Simulation summary

According to r2SCAN+rVV10, the reaction Si2H6(g) → SiH3* + SiH3* (dissociative adsorption) at neighbouring atoms of two dimers in one row (bare Si and bare Si) on otherwise hydrogen-terminated Si(001) 2x1 surface (2.36 nm² cell) has a zero-point energy correction to the activation energy from the adsorbed state of -0.01 eV, a zero-point energy correction to the transition-state energy relative to the separated reactants of 0.01 eV, a ZPE correction to the adsorption energy of the unreacted adsorbed state of 0.02 eV and a zero-point correction to ΔE$_{rxn}$, from the separated reactants to the product of 0.05 eV.